1. NbP in I4$_1$md, no. 109, -3% biaxial strain parallel to (001): DFT-PBE lowest optical phonon frequency at Γ (imaginary shown as negative) 181.7 cm^-1
2. delta-AuSn, +1% [11$\bar{2}$0] uniaxial strain: DFT-PBEsol lowest optical phonon frequency at Γ (imaginary shown as negative) 53.18 cm^-1
3. MgSnP$_2$ in P3m1, no. 156: DFT-PBE lowest optical phonon frequency at Γ (imaginary shown as negative) 65.76 cm^-1
4. rhombohedral Mg2AsBr in R3m: PET-OMat-S+D3(BJ) (machine-learned potential) lowest optical phonon frequency at Γ (imaginary shown as negative) 42.58 cm^-1
5. ThRu$_2$Sn$_2$ in I4/mmm, no. 139: PET-OMat-S (machine-learned potential) lowest optical phonon frequency at Γ (imaginary shown as negative) 23.31 cm^-1
6. TaAg in Cmmm, no. 65, cell parameters taken from WAg: DFT-PBE lowest optical phonon frequency at Γ (imaginary shown as negative) -54.95 cm^-1
7. KZnP in P6$_3$/mmc, no. 194: DFT-PBE lowest optical phonon frequency at Γ (imaginary shown as negative) 55.56 cm^-1
8. CsCl-type PdLi in Pm$\bar{3}$m, no. 221, +2% biaxial strain parallel to (001): DFT-PBEsol lowest optical phonon frequency at Γ (imaginary shown as negative) 376.9 cm^-1
9. α-SnO in P4/nmm, +2.4% biaxial strain in the (001) plane: r2SCAN+D3(BJ) lowest optical phonon frequency at Γ (imaginary shown as negative) 108.3 cm^-1
10. Na$_2$PtO$_2$ in Immm, no. 71, uniaxial ε_[001] = +1.5%, ε$_⊥$ = 0: DFT-PBE lowest optical phonon frequency at Γ (imaginary shown as negative) 113.2 cm^-1, average high-frequency dielectric constant 4.427, long-wavelength index of refraction (isotropic average) 2.104
11. Sc2AlN3 in P-3m1, +3% uniaxial strain along [1-100]: MACE-MPA-0 (machine-learned potential) lowest optical phonon frequency at Γ (imaginary shown as negative) 153.6 cm^-1
12. IrCoCuAl in F$\bar{4}$3m, no. 216: DFT-PBEsol lowest optical phonon frequency at Γ (imaginary shown as negative) 166.3 cm^-1
13. Mg$_2$ZnO$_3$ in P$\bar{3}$m1, no. 164, +3% biaxial (0001) strain at constant perpendicular cell length: DFT-PBEsol lowest optical phonon frequency at Γ (imaginary shown as negative) 116.2 cm^-1, average high-frequency dielectric constant 3.856, long-wavelength index of refraction (isotropic average) 1.964, birefringence Δn (n$_e$ − n$_o$) -0.036
14. Mg$_2$CdZnO$_4$ in P3m1, no. 156: DFT-PBE lowest optical phonon frequency at Γ (imaginary shown as negative) 53.25 cm^-1
15. GdFeCoGe$_2$ in I$\bar{4}$m2, no. 119: SevenNet-l3i5 (machine-learned potential) lowest optical phonon frequency at Γ (imaginary shown as negative) 106.7 cm^-1
16. BaSr$_2$Hf$_3$O$_9$ in P$\bar{3}$m1, no. 164: SevenNet-l3i5 (machine-learned potential) lowest optical phonon frequency at Γ (imaginary shown as negative) -97.25 cm^-1